Calculated properties

crystal  case  method  remark  result
O diffusion in fcc Ir (bulk)  -  RPBE  the same calculation in r2SCAN missed its lab check  migration barrier of interstitial O 2.21 eV
O diffusing along the Ir(111)/TiN(111) CSL interface (N termination)  16:13 coincidence cell, rotation angle 13.9°, TiN strained by 0.8% and 0.8%  RPBE  the same calculation in r2SCAN missed its lab check; an idealized interface; metastable, as the host can rebuild around the defect; some host atoms leave their sites in the lowest form  diffusion barrier of interstitial O along [-101] 1.55 eV; diffusion barrier of interstitial O along [1-21] 1.55 eV